Calculated properties

hafnium metal (Hf) in No. 194, diffusion of interstitial manganese | RPBE on r2SCAN geometries (remark: not checked against measurements) | solution energy at the highest saddle (against bulk Mn) 2.07 eV
atomic N adsorbed on β-Si3N4(0001) with 6.0 Cl and 6.0 NH per nm², θ = 0.67 nm⁻² | HSE06-D3//r2SCAN+rVV10 (remark: not checked against measurements; at best metastable, as a reacted form is lower in r2SCAN+rVV10; a bond of the surface opens) | adsorption energy (negative if bound) -1.12 eV | adsorption energy (against half a free N2 molecule) 3.78 eV
a-InGaZnO4 (6.9 OH/nm²), Zn atom (bonded to 3 O of the surface) of the adsorbed product of the step O-H* + O-ZnEt* → (O)2Zn* + C2H6 (earlier: ZnEt2 binds at O-H and loses Et as C2H6), θ = 0.86 nm⁻² | r2SCAN ΔSCF on r2SCAN+rVV10 geometries (remark: its lab check passed, but had no case like this; one small patch, and a learned potential made the glass; the surface is metastable, as it has a lower form; its calibration, in a metal, may not carry over; the product may have lower forms) | core-level Zn 2p3/2 binding energy (from the vacuum level of the adsorbate-free surface, calibrated to one measured line) 1027.26 eV
the reaction Hf(N(CH3)2)3(NH2)* → Hf(N(CH3)2)3(NH)* + H* on Hf/N-terminated HfN(100) | harmonic transition-state theory on rev-vdW-DF2 (remark: this method missed its lab check on barriers) | log10 of the forward rate constant in s⁻¹ (200 °C) 1.6 | log10 of the forward rate constant in s⁻¹ (300 °C) 3.6 | log10 of the forward rate constant in s⁻¹ (400 °C) 5.1 | log10 of the backward rate constant in s⁻¹ (300 °C, per site at unit coverages) -2.3
Si substituting for Cu at the Σ5 (310)[001] symmetric tilt grain boundary in fcc Cu, one Si atom per 0.20 nm² of boundary, pulled along its normal at 0 K with the lateral lattice held, 40-site bicrystal 3.6 Å across at its narrowest with boundaries 12 Å apart | r2SCAN | mean lateral stress (at the highest normal stress, tension positive) 10.1 GPa | shear stress on the boundary plane (at the highest normal stress) 0.6 GPa
MoF5* → MoF4* + F* step on Si-terminated Mo3Si(110) at a N(CH3)2 precoverage of 3.0 nm⁻², 1.35 nm² of surface per periodic cell | optB88-vdW//rev-vdW-DF2 (remark: the same calculation in rev-vdW-DF2 missed its lab check on clean surfaces' barriers; the layer rearranges into a higher form than its reference, and a lower one may exist) | activation barrier from the adsorbed reactant 0.23 eV | energy of the transition state relative to the gas-phase reactant -2.47 eV | energy of the transition state less that on the clean surface, both relative to the gas 0.22 eV
gallium monophosphide (GaP), Sn_P defect, charge 0, spin 1/2, about C1 symmetry, nucleus: P with 4 Ga at 2.34 to 2.37 Å, 3.91 Å from the atom with the most spin | HSE06 | net spin on the atom (in its Voronoi cell) 0.058 electrons | net s spin on the atom (in its PAW sphere) 0.003 electrons | net p spin on the atom (in its PAW sphere) 0.032 electrons | net d spin on the atom (in its PAW sphere) 0.002 electrons
clean (010) surface of β-Ga2O3, surface O atom (bonded to 4 Ga; 1.6 Å below the adsorbate-free surface's top heavy atom) beside reacted H2S (split into SH (on Ga) and H (on O)), θ = 0.73 nm⁻² | r2SCAN ΔSCF on r2SCAN+rVV10 geometries (remark: its lab check passed, but had no case like this; the surface is metastable, as it has a lower form; other products may be lower) | core-level O 1s binding energy (from the vacuum level of the adsorbate-free surface, calibrated to one measured line) 536.83 eV | core-level O 1s binding-energy shift (relative to the substrate's own line) 0.49 eV | initial-state part of the O 1s shift (relative to the substrate's own line) 0.77 eV | final-state (screening) part of the O 1s shift (relative to the substrate's own line) -0.28 eV
amorphous In-Ga oxide (In:Ga = 3:1), O atom (bonded to 4 In; 2.80 Å from the defect) at an O vacancy holding two H (charge 0; as two H on metals; the missing O was bonded to 4 In; nearest metals In at 2.2 Å, In at 2.2 Å, In at 2.2 Å, In at 2.4 Å and In at 3.7 Å) | r2SCAN (remark: not checked against measurements; a learned potential made the glass; with the core hole its sign may differ) | initial-state O 1s binding-energy shift (relative to its element's mean in the defect-free film) 0.42 eV | initial-state O 1s binding-energy shift (relative to the same atom without the defect) 0.13 eV
4H-carborundum in No. 186, Ti_Si-As_Si, 4H polytype, charge 0, spin 1/2, on the hexagonal site of Si and the quasi-cubic site of Si, about Cs symmetry, nucleus: Si with 4 C at 1.84 to 1.91 Å, 3.0 Å from the atom with the most spin | HSE06 (remark: the isotropic part lacks core polarization) | principal ²⁹Si hyperfine value (smallest in size) -45.5 MHz | principal ²⁹Si hyperfine value (middle in size) -46.0 MHz | principal ²⁹Si hyperfine value (largest in size) -50.3 MHz
reaction Rh(EtCp)(chd)* → Rh(chd)* + (EtCp)* on Rh(100), chd: 1,3-cyclohexadiene | harmonic transition-state theory on r2SCAN+rVV10//rev-vdW-DF2 (remark: the same calculation in rev-vdW-DF2 missed its lab check on barriers; the path may rise further; only an estimate, as no saddle converged) | log10 of the forward rate constant in s⁻¹ (200 °C) 10.6 | log10 of the forward rate constant in s⁻¹ (300 °C) 10.9 | log10 of the forward rate constant in s⁻¹ (400 °C) 11.1 | log10 of the backward rate constant in s⁻¹ (300 °C, per site at unit coverages) -16.0 | log10 of the reaction probability per collision from the gas (300 °C) 0.0
a-HfO2/1L-MoS2 heterostructure, O vacancy (charge 0; 4.2 Å into the amorphous HfO2 from the interface; nearest its centre are Hf at 2.0 Å, O at 2.1 Å and Hf at 2.1 Å) in a stack | PBEsol on HSE06+D3(BJ) geometries (remark: atoms' shifts narrowly missed their lab check; one small model of the interface) | initial-state Hf 4f binding-energy shift caused by the defect (one atom 2.0 Å from the defect's centre) 0.23 eV | initial-state O 1s binding-energy shift caused by the defect (one atom 2.1 Å from the defect's centre) 0.48 eV | initial-state Hf 4f binding-energy shift caused by the defect (one atom 2.1 Å from the defect's centre) -0.10 eV | initial-state Hf 4f binding-energy shift caused by the defect (one atom 2.3 Å from the defect's centre) 0.11 eV | initial-state O 1s binding-energy shift caused by the defect (one atom 2.4 Å from the defect's centre) 0.30 eV | initial-state O 1s binding-energy shift caused by the defect (one atom 2.9 Å from the defect's centre) 0.13 eV
F-decorated V_O near the interface between the (001) face of monoclinic HfO2 and amorphous SiO2, defect depth 0.2 Å from interface 1, host m-HfO2 | TASK (remark: one site in one model; a metastable level in HSE06; the defect moves or rebonds away from this site; includes a wider rearrangement of the stack; its depth differs with its charge; the same calculation in HSE06 missed its lab check) | transition level above valence band of monoclinic HfO2 (+1/0) 4.20 eV | transition level above valence band of monoclinic HfO2 (0/-1) 4.30 eV
perovskite BaZrO3:Ce (1 Ce_Zr per 8 f.u.), unstressed R-3 structure | DD-PBE0 on r2SCAN+rVV10 geometries (remark: not checked against measurements) | theoretical band gap 4.71 eV
amorphous phase of In-Ga-Zn-O with 1:1:2 cation stoichiometry, O atom (bonded to 2 In, 1 Ga and 1 Zn; 2.81 Å from the defect) at an O vacancy holding one H (charge -1; as H on metal; the missing O was bonded to 1 In, 1 Ga and 1 Zn; nearest metals Ga at 1.7 Å, In at 2.2 Å, Zn at 2.4 Å, Zn at 3.1 Å and Zn at 3.2 Å) | r2SCAN (remark: such values missed their lab check; a learned potential made the glass; it may ionize in a larger cell; metals trap two of the electrons, and in HSE06 such forms are almost never as stable as charge +1) | quadrupole coupling C_Q of ¹⁷O -1.75 MHz | field-gradient asymmetry η 0.69
a-SiO2 (4.1 OH/nm²), N atom (in C16H41HfN4; bonded to 2 C and Hf; N-C 1.45 to 1.46 Å, N-Hf 2.08 Å; one of 2 alike) of reacted Hf(NEt2)4 (turned into C16H41HfN4 (with H from the slab, on O)), θ = 0.34 nm⁻² | PBEsol ΔSCF on r2SCAN+rVV10 geometries (remark: not checked against measurements; one small patch, and a learned potential made the glass; the surface is metastable, as it has a lower form; other products may be lower) | core-level N 1s binding-energy shift (relative to N bonded to 2 C and Hf in gaseous Hf(NEt2)4) -0.17 eV
amorphous phase of In-Ga-Zn-O with 1:4:1 cation stoichiometry, Ga atom (bonded to 4 O at 1.80 to 1.86 Å), quenched structure 6, no defects | LAK on r2SCAN geometries (remark: such values missed their lab check; a learned potential made the glass) | quadrupole coupling C_Q of ⁷¹Ga -17.7 MHz
interstitial H near the interface of amorphous HfO2 on amorphous In2O3, 0.6 Å into the amorphous In2O3 from interface 1, bonded to 1 O at charge +1, bonded to 2 Hf + 1 In at charge -1 | r2SCAN (remark: one site in one model; its depth differs with its charge; the same calculation in HSE06 missed its lab check) | effective correlation energy U (charge 0) -3.92 eV
ceria (CeO$_{2}$) in Fm$\bar{3}$m, copper replacing cerium | r2SCAN (remark: the spin is unsure) | unpaired electrons (charge +5) 2 | unpaired electrons (charge +3) 0.0 | unpaired electrons (charge +2) 1 | unpaired electrons (charge -1) 0.0
gaseous NbO(OMe)2, name: dimethoxooxoniobium | binary-encounter-Bethe (BEB) theory on G0W0 levels//ωB97X-D3(BJ) (remark: not checked against measurements) | total electron-impact ionization cross section at 8 eV 0.0564 Å² | total electron-impact ionization cross section at 10 eV 0.301 Å² | total electron-impact ionization cross section at 12 eV 0.817 Å² | total electron-impact ionization cross section at 15 eV 2.49 Å² | total electron-impact ionization cross section at 20 eV 5.80 Å² | total electron-impact ionization cross section at 30 eV 10.6 Å²
amorphous TiO2 with one added Y atom, charge q = +3, EF − E_VBM = Eg/2, mean of the per-cell minimum-energy sites | DD-PBE0 on r2SCAN geometries (remark: not checked against measurements; a learned potential made the glass; the glass settled further in some cells) | solution energy (against a free Y atom) -13.44 eV
amorphous phase of In-Ga-Zn-O with 2:1:3 cation stoichiometry, O atom (bonded to 3 In and 1 Zn; 2.79 Å from the defect) at an O vacancy holding one H (charge +1; as H on metal; the missing O was bonded to 2 In and 2 Zn; nearest metals Zn at 2.0 Å, In at 2.3 Å, In at 2.3 Å, Zn at 3.0 Å and Zn at 3.1 Å) | r2SCAN (remark: not checked against measurements; a learned potential made the glass; without the cell's charged background, about 0.2 eV higher per unit of positive charge; with the core hole its sign may differ) | initial-state O 1s binding-energy shift (relative to its element's mean in the defect-free film) 0.04 eV | initial-state O 1s binding-energy shift (relative to the same atom without the defect) 0.20 eV
GaN(10-10) with one OH on each top Ga and one H on each top N, after adsorption of 6.1 HCl per nm², simulation cell with a 0.99 nm² cross-section parallel to the surface | r2SCAN+rVV10 (remark: a rebuilt layer, which a real surface needn't reach; from a provisional projection) | mean ICOHP of the intact back bonds to N before the modification (surface Ga bonded to 1 Cl of the added atoms) -5.52 eV | mean ICOHP of the intact back bonds to N after the modification (surface Ga bonded to 1 Cl of the added atoms) -5.69 eV
Ti at the Σ11 (332)[1-10] symmetric tilt grain boundary in fcc Al, 0.89 solute atoms per nm² | r2SCAN (remark: this method missed its lab check) | segregation energy from its most stable site in bulk Al (negative if bound) (most stable site) -0.11 eV